Computed values

According to r2SCAN molecular dynamics, the recoil ejection of F from the surface of initially bare amorphous HfO2, then modified (added HF: 0.8 per nm²) (kick along the outward normal to the F atom, which has 1 F-Hf bond to the surface and lies 0.21 Å below the highest atom, 1.19 nm² cell at 0 K, one trajectory after a recoil of 7.94 eV) (remark: the fragment may still share charge with the slab where its flight was stopped; a learned potential made the glass) has a rise of the F (at 6.2 fs) of 0.54 Å, a rise of the F (at 13.25 fs) of 1.07 Å, a rise of the F (at 19.95 fs) of 1.51 Å, a rise of the F (at 28.84 fs) of 2.03 Å, a rise of the F (at 37.84 fs) of 2.51 Å and a rise of the F (at 48.34 fs) of 3.02 Å.